- Ge2ON2 (Cc): r²SCAN shifted to the HSE06 gap static refractive index n(0) 1.93, high-frequency dielectric constant ε∞ 3.74, n at 589 nm 1.97, birefringence in the long-wavelength limit 0.084, Δn at 589 nm 0.088, Abbe coefficient 38; vs observed: Ge2ON2 (phase not stated): refractive index = 1.8 (film, GeO2 layer nitrided by long ammonia anneal)